First-principles data

* MgSc5Se6 (C2/m): r2SCAN+D3(BJ)-ATM (remark: doubtful: it includes the strain energy of another functional's geometry) energy of formation -1.77 eV/atom
* Cu6Hf2ZrAs6 (P-31m): DFT (r2SCAN) energy of formation -0.53 eV/atom
* La3SiC2O9F3 (Amm2): DFT (r2SCAN) energy of formation -3.09 eV/atom
* NbSn2 (I4/mmm): DFT (r2SCAN) energy of formation -0.06 eV/atom
* Y6Zn5Sn (Immm): DFT-PBEsol energy of formation -0.44 eV/atom
* ZrSnS2Se2 (Cm), two-dimensional crystal, 1 layer thick: MACE-MPA-0 (machine-learned potential) (remark: doubtful: it includes the strain energy of another functional's geometry) energy of formation -0.85 eV/atom
* InAl2P2As (Cm): DFT-PBEsol energy of formation -0.42 eV/atom
* Ba2InO4 (I4/mmm): SevenNet-l3i5 (machine-learned potential) energy of formation -2.04 eV/atom
* Pb2Ti4O9Cl2 (C2/m): DFT-PBEsol energy of formation -2.47 eV/atom
* Zr5Ta3Co2Ni2 (Cm): MACE-MPA-0 (machine-learned potential) energy of formation -0.24 eV/atom
* Fe4Co (P-3m1): DFT-PBEsol energy of formation 0.01 eV/atom
* Mn4Ir3PtSn4 (P-43m): PET-OMat-S (machine-learned potential) (remark: not the ground state) energy of formation -0.16 eV/atom
* MnCoFe2Pt4Pd2Ni2 (Pm): MACE-MPA-0 (machine-learned potential) energy of formation -0.10 eV/atom
* MgPd3Au3 (P6_3/m): DFT-PBEsol energy of formation -0.32 eV/atom
* HfZr3VN5 (I4mm): DFT-PBEsol (remark: not the ground state) energy of formation -1.71 eV/atom
* MoW3Sb6 (Cm): PET-MAD-S 1.6 (machine-learned potential) energy of formation 0.23 eV/atom